First-principles data

optB88-vdW run on Ca2AuP (space group R3m) (remark: without LO-TO splitting) finished: highest zone-center phonon = 265 cm-1
DFT-PBEsol run on Tl2AgNaS2Se2 (space group C2, no. 5) finished: volume = 27.9 Å³/atom